Compound & Space group & System & Theory & Remark & Result & experiment \\
\hline
ordered Hf₀.₅Zr₀.₅O₂ (100) surface & Pmmn, no. 59 & 3.5 Å thick film & BLYP & - & electron affinity χ 2.0 eV & - \\
rock-salt NbC & - & - & DFT-PBEsol & - & density of states within about 0.2 eV of the Fermi energy 0.371 states/eV per atom; Fermi velocity averaged over the Fermi surface 8.042 10⁵ m/s & - \\
ordered Hf₀.₅Zr₀.₅N & P4/mmm, no. 123 & - & DFT-r2SCAN & - & theoretical band gap 0.0 eV & - \\
Co2 Mn3 Ni7 & P2/m, no. 10 & - & MACE-MPA-0 (machine-learned potential) & - & cell volume per atom 11 Å³/atom & - \\
C14 Laves phase KAu₂ (101̄0) surface & P6₃/mmc, no. 194 & 15.0 Å thick film & DFT-PBE & doubtful & density of states within about 0.2 eV of the Fermi energy 0.262 states/eV per atom & - \\
Ni2 Si1 Te1 Y2 & R3m, no. 160 & - & PET-OMat-S+D3(BJ) (machine-learned potential) & - & wavenumber of the lowest-lying optical phonon at the Brillouin zone centre (negative if imaginary) 106.2 cm-1 & - \\
Al4 Ba1 & I4/mmm, no. 139 & at a (001) biaxial strain of +1.5% & DFT (LDA) & - & unit cell dimension a 4.544 Å; cell length c 11.03 Å & unstrained Al4 Ba1 (body-centred tetragonal, I4/mmm): a = 4.54, c = 11.16 Å \\
Al2 C1 O1 (112̄0) surface & P6̄m2, no. 187 & 3.5 Å thick film & r²SCAN+rVV10 & - & theoretical band gap 2.5 eV & - \\
ordered TaSi₀.₅Ge₀.₅ & Imm2, no. 44 & Sb_{Si}, substitution level 1/8 & DFT-PBE & - & unit cell dimension a 3.236 Å; b-axis length 8.097 Å; cell length c 5.153 Å; average distance from the impurity site to the 12 nearest atoms 2.962 Å; atomic volume change ΔΩ/Ω0 1.744 % & - \\
ordered In₀.₂₅Ga₀.₇₅S & P3m1, no. 156 & I_{S} (site 3 of 4), substitution level 1/16 & DFT-HSE06 & - & theoretical widest band gap in the vicinity of the Fermi level 1.450 eV; theoretical HOMO-LUMO gap 0.000 eV & - \\
Bi1 S2 (001) surface & C2/m, no. 12 & 22.0 Å thick film & PW91 & - & electron affinity χ 4.0 eV & - \\
Al1 P1 Se4 & C2, no. 5 & neutral V_{Al}, 36-atom supercell, referenced to the pure elements & PET-OMat-S (machine-learned potential) & doubtful: it includes the strain energy of another functional's geometry & formation energy 3.1 eV & - \\
C5 Hf4 Nb1 (110) surface & I4/mmm, no. 139 & 9.1 Å thick film & DFT-PBEsol & - & surface energy 1.9 J/m² & - \\
Pt2Mo-type VNi2 & Immm & - & DFT (LDA) & - & density of states within about 0.2 eV of the Fermi energy 0.807 states/eV per atom; Fermi velocity averaged over the Fermi surface 3.661 10⁵ m/s & - \\
Hf1 O6 Sr2 Ti1 & I4/m, no. 87 & - & RPBE & doubtful: it includes the strain energy of another functional's geometry & E_form -3.1 eV/atom & - \\
As2 Ga1 In3 P2 & Fmm2, no. 42 & - & SevenNet-0 (machine-learned potential) & - & polycrystalline shear wave velocity 2.162 km s⁻¹; Debye temperature ΘD from the average sound velocity 242.2 K & - \\
B4 Co1 Fe1 Ni2 & Pm, no. 6 & neutral Fe_{Ni} (site 2 of 2), supercell of 32 atoms & DFT-r2SCAN & doubtful: the average over energy may be far from the value at the Fermi level itself, and can even change the other way & density of states within about 0.4 eV of the Fermi energy 0.371 states/eV per atom & - \\
S2 Se2 Te1 Zn5 (100) surface & Imm2, no. 44 & 4.0 Å thick film & DFT-PBEsol & - & surface energy 0.3 J/m² & - \\
Si2CGe & Pmn21 & - & DFT-PBEsol & - & density of states within about 0.2 eV of the Fermi energy 0.133 states/eV per atom & - \\
Lu1 O6 Sc1 Y2 & Cm, no. 8 & - & DFT-r2SCAN & - & volumetric mass density 5.822 g/cc; avg. NN distance rNN 2.133 Å; unit cell dimension a 12.48 Å; b-axis length 3.343 Å; cell length c 7.075 Å; mean separation ⟨d⟩ between scandium and its 4 closest neighbors 2.121 Å & - \\
3R-MoS₂ & - & atomically thin sheet, 1L nanosheet & DFT (LDA) & - & electron affinity χ 4.4 eV & MoS2 (P63/mmc): electron affinity 4 eV \\
Au1 Cu1 Sn8 (010) surface & C222, no. 21 & 11.6 Å thick film & DFT-PBEsol & - & surface energy 0.4 J/m² & - \\
C3 Ge1 Si3 Sn1 & P3m1, no. 156 & - & LAK & - & density of states within about 0.4 eV of the Fermi energy 0.086 states/eV per atom & - \\
Cu1 Hf2 Pt1 & - & (110) surface slab, thickness of about 9 Å, with substitution of the outermost Cu by Au & DFT-PBEsol & - & theoretical band gap 0.0 eV & - \\